Simulation summary

- fluorite calcium fluoride, +1% [001] uniaxial strain: PET-OMat-S (machine-learned potential) total energy per atom referenced to zero strain 0.607 meV atom⁻¹, σ_uniaxial (tensile > 0) 1.380 GPa
- NbMo3 (Cmmm, No. 65), +2% uniaxial deformation along [010], cell otherwise fixed: PET-OMat-S (machine-learned potential) total energy per atom referenced to zero strain 6.713 meV atom⁻¹, σ_uniaxial (tensile > 0) 6.420 GPa
- Ca3CTe (Pm-3m, No. 221), -0.75% [001] uniaxial strain: PET-MAD-S 1.6 (machine-learned potential) total energy per atom referenced to zero strain 0.460 meV atom⁻¹, σ_uniaxial (tensile > 0) -0.798 GPa
- ordered Cd0.5Hg0.5S0.5Se0.5 (R3m, No. 160), +2.4% uniaxial deformation along [0001], cell otherwise fixed: PBEsol total energy per atom referenced to zero strain 4.094 meV atom⁻¹, σ_uniaxial (tensile > 0) 2.039 GPa